Calculated properties

Crystal  Symmetry  Case  Functional  Remark  net spin magnetisation per cell [μ_B]  Maximum local spin moment [μ_B]
GaAl2As3  P3m1  neutral As vacancy (next to 3 Al and 1 Ga), under +1% of biaxial strain in the (0001) plane ({111} on the underlying cubic axes), 54-atom cell  WC  doubtful  0.483  0.027